crystal & symmetry & method & remark & result \\
\hline
BeMgGeSiAs4 & #82 & DFT-PBEsol & - & formation energy -0.18 eV atom⁻¹ \\
In6Rh & #123 & SevenNet-0 (machine-learned potential) & doubtful: it relaxed to a cell whose proportions differ from the given one's by over 8%; without LO-TO splitting & top zone-centre optical mode 157 cm-1 \\